Simulation summary

TiSn3SSe7 (space group P3m1, No. 156) by r²SCAN+D3(BJ) → frequency of the lowest Γ-point optical mode (negative values denote imaginary frequencies) 15.40 cm⁻¹